Calculated properties

According to r²SCAN, a neutral Ni vacancy (6-fold site) in HfNiAl (space group P-62m) (27-atom cell) has an average outward displacement of the defect's nearest neighbors of -0.186 Å and a maximum host-atom displacement of 0.260 Å.
According to GGA-PBEsol, the (110) facet of strontium indium iodide (SrIn2I4) (space group C2/m, no. 12) (13.3 Å film) has a CBM depth below vacuum of 2.71 eV.
According to r2SCAN+rVV10, a neutral vacant Sn site (VSn) in zinc tin arsenide (Zn2SnAs3) (space group Cc, no. 9) (36-atom cell, from the pure elements) (remark: doubtful: it includes the strain energy of another functional's geometry) has a formation energy of 1.49 eV.
At the r²SCAN level, Zn on the Ni site (ZnNi) (4-fold site) in copper nickel telluride (CuNi5Te8) (space group I-4m2, no. 119) (1 in 10) shows a lattice parameter a of 7.646 Å, a unit cell dimension c of 10.83 Å, an average nearest-neighbor distance at the 4-coordinate dopant site of 2.624 Å and a relative variation of the volume per atom of 2.471 %.
According to GGA-PBEsol, zirconium manganese iridium germanide (ZrMnIrGe) (space group F-43m, no. 216) has a harmonic mean of the directional hole effective masses of 0.245 m₀.
According to N12, La on the Sr site (LaSr) in Sr2CuSi2O7 (space group P-421m, no. 113) (1 in 8) has a net spin magnetization integrated over the cell of 3.001 μ_B and a maximum site-projected spin moment of 0.507 μ_B.
According to HSE, the (11-20) facet of lithium tantalum oxide (LiTaO2) (space group P63/mmc, no. 194) (7.2 Å film) (remark: doubtful: it includes the strain energy of another functional's geometry) has a surface energy of 2.38 J/m2.
According to AM05, the (11-20) facet of lutetium copper oxide (LuCuO2) (space group R-3m, no. 166) (5.1 Å film) (remark: doubtful: it includes the strain energy of another functional's geometry) has a surface energy of 1.25 J/m2.
At the MVS level, a (001)-oriented trirutile-type MgBi2O6 surface (19.6 Å film) shows a CBM depth below vacuum of 6.04 eV.
At the r²SCAN level, BiSO (space group I4/mmm, no. 139) shows a harmonic mean of the directional hole effective masses of 0.323 m₀.
At the mTASK level, a (10-10)-oriented In2GaP2As surface (space group P-3m1, no. 164) (9.9 Å film) shows a theoretical energy band gap of 0.00 eV.
According to r2SCAN+rVV10, the (110) facet of Ti-Ta-Ni-Au compound TiTaNiAu (space group P4mm, no. 99) (6.7 Å film) has a density of states within about 0.2 eV of the Fermi energy of 0.795 states/eV per atom.